Computed values

formula & space group & system & functional & remark & result \\
\hline
ordered Hf0.5Zr0.5Se1.5Te0.5 & P3m1, #156 & +1% biaxial strain in the (0001) plane & r2SCAN+D3(BJ) & - & cell parameter a 3.853 angstrom; cell parameter along the c axis 12.62 angstrom; volumetric mass density 6.491 g/cm3; mean nearest-neighbor separation 2.719 angstrom; shortest Se–neighbor distance in the first coordination shell 2.659 angstrom; largest Se–ligand distance in the first coordination shell 2.705 angstrom \\
CaMgFeH6 & F-43m, #216 & - & HSEsol & - & computed lowest direct band-gap energy E_dir 3.925 eV \\
Hf2TiRuN4 & Pmmm, #47 & at 6 GPa & LDA & - & DOS near E_F (about ±0.2 eV) 0.468 states/eV per atom \\
MgSnN2 & R3m, #160 & +3% uniaxial strain along [0001] & revPBE+D3(BJ) & without LO-TO splitting & highest phonon wavenumber at q = 0 (without LO–TO splitting) 649 cm⁻¹ \\